First-principles data

formula & space group & case & functional & result \\
\hline
SrAs2F8 & C2/m & - & r2SCAN+D3(BJ) & lattice constant a 10.54 Å; lattice constant b 5.335 Å; lattice constant c 5.786 Å; density 3.975 g/cm³; mean distance to the nearest neighbour 1.906 Å; mean distance from Sr to its 14 nearest neighbours 3.031 Å \\
ZnCd$_{4}$Se$_{2}$Te$_{3}$ & Cm, no. 8 & - & DFT-HSE06 & mean distance from Se to its 4 nearest neighbours 2.632 Å \\
Ca$_{6}$Mg$_{5}$Al & C2/m, no. 12 & neutral vacancy on the calcium sublattice (next to 1 Al, 6 Ca and 7 Mg), 24-atom supercell & DFT-r2SCAN & density of states within about 0.4 eV of the Fermi level 0.710 states/eV per atom \\
(110) Heusler TiCo$_{2}$Sn surface & Fm$\bar{3}$m, no. 225 & 6.4-Å-thick slab & DFT-PBEsol & work function 4.42 eV \\